First-principles data

We ran GFN1-xTB (tight binding) on BN (space group P-6m2) (+1% biaxial strain in the (0001) plane) and found that its frequency of the lowest Γ-point optical mode (negative values denote imaginary frequencies) is 12.07 cm-1.

We ran DFT-PBE on ordered Cd0.5Zn0.5Te (space group R3m) and found that its frequency of the lowest Γ-point optical mode (negative values denote imaginary frequencies) is 33.02 cm-1.